First-principles data

| Crystal | Symmetry | Theory | Result |
|---|---|---|---|
| monoclinic SrPbTi2SnO8 | Cm | hybrid DFT (HSE06) | calculated density 5.764 g/cm³; avg. NN distance rNN 2.024 angstrom; unit-cell edge length a 12.08 angstrom; cell length b 6.090 angstrom; c lattice constant 5.332 angstrom; lattice angle β of the conventional cell 110.6 ° |
| rhombohedral CuGePS | R3m | DFT (r2SCAN) | calculated density 4.420 g/cm³; avg. NN distance rNN 2.215 angstrom; unit-cell edge length a 3.747 angstrom; c lattice constant 18.46 angstrom; ⟨d⟩ from the S site to its 4 NNs 2.266 angstrom |